Calculated properties

Calculations on NaGeOsO5 (C2/c) with r2SCAN yield a cell volume per atom of 12.1 Å³ per atom.